Calculated properties

| formula | system | theory | remark | mixing energy relative to isostructural Bi2BrI5 and Bi2BrCl5 sheets [meV per atom] |
|---|---|---|---|---|
| Bi2BrICl4 | two-dimensional crystal | MS2 | doubtful: it includes the strain energy of another functional's geometry | 2.517 |